{"compound": "the reaction CCHCH(O)CHCHC* → CCHCHC(O)CHC* + H* on Ru(10-15)", "method": "optB88-vdW//rev-vdW-DF2", "remark": "the same calculation in rev-vdW-DF2 missed its lab check", "forward activation barrier from the adsorbed reactant [eV]": 1.01}
{"compound": "Mo(OH)Cl3* → MoOCl3* + H* on Mo(110)", "method": "optB88-vdW//rev-vdW-DF2", "remark": "the same calculation in rev-vdW-DF2 missed its lab check", "forward activation barrier from the adsorbed reactant [eV]": 0.94}